Simulation summary

r²SCAN+rVV10//rev-vdW-DF2 predicts that the reaction Ru(cymene)(tmm)* + O* → Ru(CH2C(CH)CH2)(cymene)* + OH* on Ru(0001) (cymene: p-cymene, tmm: trimethylenemethane) (remark: this method puts whole depositions too far uphill) has a reaction energy with each species adsorbed separately of -2.19 eV.
ωB97M-V//ωB97X-D3(BJ) predicts that the gas-phase ligand exchange Ti(N(CH3)2)4 + AlH(CH3)2 → TiH(N(CH3)2)3 + Al(N(CH3)2)(CH3)2 (remark: not checked against measurements) has a Δ_rH(298 K) of -5.4 kJ/mol, a Gibbs free energy of reaction at 100 °C and 1 bar of -2.2 kJ/mol, a Gibbs free energy of reaction at 200 °C and 1 bar of -2.3 kJ/mol, a Gibbs free energy of reaction at 300 °C and 1 bar of -2.6 kJ/mol and a Gibbs free energy of reaction at 400 °C and 1 bar of -3.0 kJ/mol.